Calculated properties

HSE06@PBE gives HfZrO4 (P21) a theoretical E_gap of 6.06 eV.